Simulation summary

[SG4] Y₄SiGeS₂ (I-4m2), (100) slab, 5.6 Å thick film (remark: doubtful: it includes the strain energy of another functional's geometry): surface energy per unit area = 0.85 J m⁻²
[optB88-vdW] KInSe (Cmcm), (110) surface, 11.8 Å film (remark: doubtful: it includes the strain energy of another functional's geometry): surface energy per unit area = 0.59 J m⁻²
[DFT-r2SCAN] fcc Pd, (311) slab, 3.5 Å thick film: surface energy per unit area = 1.75 J m⁻²; vs measured: Pd (fcc, Fm-3m): mean surface energy = 2.1 J/m²
[DFT-r2SCAN] BaLa₂Pt (R-3m), (11-20) slab, 6.3 Å thick film: surface energy per unit area = 0.68 J m⁻²
[optB88-vdW] Ta₈Ni (I4/mmm), (110) slab, 13.5 Å thick film (remark: doubtful: it includes the strain energy of another functional's geometry): surface energy per unit area = 2.81 J m⁻²
[DFT-r2SCAN] ThNiSi (I4₁md), (110) slab, 7.1 Å thick film: surface energy per unit area = 1.61 J m⁻²
[mBEEF] CdHg₂Zn₂Te₅ (R3m), (010) slab, 4.5 Å thick film (remark: doubtful: it includes the strain energy of another functional's geometry): surface energy per unit area = 0.13 J m⁻²
[r2SCAN+rVV10] MoRu2Co (P-6m2), (11-20) surface, 5.4 Å film: surface energy per unit area = 3.03 J m⁻²
[N12] Ta₂MoSi₂ (P4/mbm), (100) slab, 13.1 Å thick film (remark: doubtful: it includes the strain energy of another functional's geometry): surface energy per unit area = 2.87 J m⁻²
[PET-OMat-S (machine-learned potential)] MnCo5Ga2 (I4/mmm), (100) surface, 4.0 Å film: surface energy per unit area = 1.61 J m⁻²
[DFT-r2SCAN] Ti₅Ru₃ (P4/mmm), (110) slab, 10.8 Å thick film: surface energy per unit area = 2.38 J m⁻²
[DFT-PBEsol] Ti₄RuPd (P4/mmm), (101) slab, 5.8 Å thick film: surface energy per unit area = 2.44 J m⁻²
[DFT-r2SCAN] Y4PdZn2Al (R-3m), (10-10) surface, 4.3 Å film: surface energy per unit area = 1.25 J m⁻²
[DFT-r2SCAN] FePt3Ni4 (Immm), (010) surface, 5.6 Å film: surface energy per unit area = 2.33 J m⁻²
[DFT-r2SCAN] Pd4Ag3Ga (I4/mmm), (100) surface, 8.3 Å film: surface energy per unit area = 1.25 J m⁻²
[DFT-PBEsol] PtAs (P63/mmc), (10-10) surface, 10.1 Å film: surface energy per unit area = 0.73 J m⁻²